DFT results

- CsCl-type CsBr (space group No. 221): r2SCAN+rVV10 formation energy -2.06 eV/atom; vs experiment: formation enthalpy -395 kJ/mol, or -2.05 eV/atom (298 K)
- Cs2PoTeO6 (space group No. 225): r2SCAN+rVV10 formation energy -1.34 eV/atom
- MnCoIrSi (space group R-3m): r2SCAN formation energy -0.55 eV/atom
- MnFeScO4 (manganese iron scandium oxide) (space group No. 74): HSE06 formation energy -2.50 eV/atom
- LaEu2Pt7B2 (lanthanum europium platinum boride) (space group No. 166): r2SCAN formation energy -0.95 eV/atom
- LaSn2IBr6 (space group No. 4): r2SCAN+rVV10 formation energy -1.34 eV/atom
- PtSnSe (platinum tin selenide) (space group No. 31): PBE formation energy -0.55 eV/atom
- CsICl (space group No. 139): r2SCAN formation energy -1.52 eV/atom
- SrMgSnF6 (strontium magnesium tin fluoride) (space group No. 36): r2SCAN+rVV10 formation energy -3.51 eV/atom
- Ta2NiH (tantalum nickel hydride) (space group No. 140): r2SCAN formation energy -0.26 eV/atom
- intermetallic MnFe3Ir3Pd (space group No. 12): r2SCAN formation energy -0.21 eV/atom
- Li2ZnO2 (lithium zinc oxide) (space group No. 10): r2SCANh formation energy -1.80 eV/atom